Computed values

zinc-blende ZnS (F-43m), Al on Zn's site | DD-RSH-CAM (remark: this method missed its lab check) | highest stable defect charge state 1 e | lowest thermodynamically stable charge state 0.00 e
orthorhombic diantimony triselenide (Pnma), Li-for-Sb substitution, 4c Wyckoff site, 6 Se neighbors, mean distance 2.95 Å | HSE06 (remark: a further charge may be stable) | highest stable defect charge state 0.00 e | lowest thermodynamically stable charge state -2 e
Ga3AlP4 (P-43m), Zn on Al's site, an ordered alloy | HSE06 (remark: not checked against measurements) | highest stable defect charge state 0.00 e | lowest thermodynamically stable charge state -1 e
Zn4SeS3 (P-43m), N at an interstitial site, atomically ordered alloy | r2SCAN with HSE06 band edges (remark: a lower state may be missing) | highest stable defect charge state 1 e | lowest thermodynamically stable charge state -1 e
Al3GaP4 (P-43m), Rh-for-Al substitution, atomically ordered alloy | r2SCAN with HSE06 band edges | highest stable defect charge state 2 e | lowest thermodynamically stable charge state -1 e
α-germanium(II) selenide (Pnma), Er-for-Ge substitution | DD-RSH-CAM (remark: a further charge may be stable; this method missed its lab check) | highest stable defect charge state 1 e | lowest thermodynamically stable charge state 0.00 e
Zn7MgSe8 (F-43m), C-for-Zn substitution, ordered alloy, 24g site, CN = 4 (Se), mean bond 2.46 Å | DD-RSH-CAM | highest stable defect charge state 2 e | lowest thermodynamically stable charge state -1 e
tetragonal barium metatitanate, Nb-for-Ba substitution | DD-RSH-CAM (remark: the perfect host is probably unstable at 0 K; a further charge may be stable) | highest stable defect charge state 3 e | lowest thermodynamically stable charge state 0.00 e
Aurivillius-phase SrBi2Ta2O9 (Cmc21), Mo on Ta's site | HSE06 | highest stable defect charge state 1 e | lowest thermodynamically stable charge state -1 e
Ge4SeS3 (P-1), Sb on Ge's site, an ordered alloy, on the 2i site with 3 S neighbours at a mean 2.44 Å | r2SCAN+rVV10 with HSE06 band edges (remark: this method missed its lab check) | highest stable defect charge state 1 e | lowest thermodynamically stable charge state -1 e
BiSbTe3 (P2/m), Ge-for-Te substitution, ordered alloy, 2n site, 1 Sb + 2 Bi nearest neighbours at a mean 3.04 Å | HSE06 (remark: a further charge may be stable; this method missed its lab check) | highest stable defect charge state 0.00 e | lowest thermodynamically stable charge state -2 e
Al3InAs4 (P-43m), vanadium-for-In substitution, atomically ordered alloy | HSE06 (remark: this method missed its lab check) | highest stable defect charge state 0.00 e | lowest thermodynamically stable charge state -1 e
tetraboron carbide (Cm), Se-for-C substitution, 2a site, CN = 6 (B), d_avg = 1.74 Å | HSE06 (remark: a further charge may be stable) | highest stable defect charge state 2 e | lowest thermodynamically stable charge state -2 e
CdMg3Te4 (P-43m), Sb-for-Mg substitution, atomically ordered alloy | r2SCAN+rVV10 with HSE06 band edges (remark: a charge may not be stable) | highest stable defect charge state 2 e
AlGa7As8 (F-43m), Si-for-Ga substitution, ordered compound, not a random alloy, Wyckoff site 4a, 4 × As at d_avg = 2.46 Å | HSE06 (remark: this method missed its lab check) | highest stable defect charge state 1 e | lowest thermodynamically stable charge state 0.00 e
ceria (ceric oxide) (Fm-3m), Fe at an interstitial site | HSE06 (remark: a lower state may be missing; a further charge may be stable; this method missed its lab check) | highest stable defect charge state 6 e | lowest thermodynamically stable charge state 0.00 e
zircon-type ZrSiO4, Re-for-Si substitution | r2SCAN with HSE06 band edges (remark: a further charge may be stable) | highest stable defect charge state 3 e
HfZrO4 (Cmmm), Co on Hf's site | HSE06 (remark: a charge may not be stable; the carriers may be the host's own; this method missed its lab check) | highest stable defect charge state 3 e
GaAlSb2 (P-4m2), interstitial Co, an ordered alloy | HSE06 (remark: a lower state may be missing; a further charge may be stable; this method missed its lab check) | highest stable defect charge state 1 e | lowest thermodynamically stable charge state 0.00 e
ferroelectric lithium metaniobate, Pb-for-Nb substitution | r2SCAN with HSE06 band edges (remark: a further charge may be stable; this method missed its lab check) | highest stable defect charge state 1 e | lowest thermodynamically stable charge state -3 e
AlInP2 (P-4m2), Ar at an interstitial site | r2SCAN with HSE06 band edges (remark: the carriers may be the host's own; a lower state may be missing; a further charge may be stable) | highest stable defect charge state 2 e | lowest thermodynamically stable charge state 0.00 e